Computed values

## Au2GeSe3 (space group Cmc21), +1.5% biaxial strain in the (100) plane, other dimensions held
rev-vdW-DF2 results
hole mass (harmonic mean over directions): 0.946 m_e
energy relative to the unstrained cell: 1.999 meV/atom
mean in-plane stress, positive in tension: 0.896 GPa

## Ga5InAsP5 (space group P3m1)
r2SCAN meta-GGA results
hole mass (harmonic mean over directions): 0.280 m_e

## wurtzite AlN (space group P6_3mc), under +3% shear between [1-100] and [11-20]
r2SCAN meta-GGA results
remark: doubtful: the result may have an error that comes from the set-up or the analysis
hole mass (harmonic mean over directions): 0.711 m_e

## Sr3BaSeTe3 (space group Amm2), +2% biaxial (010) strain at constant perpendicular cell length
mTASK results
hole mass (harmonic mean over directions): 0.575 m_e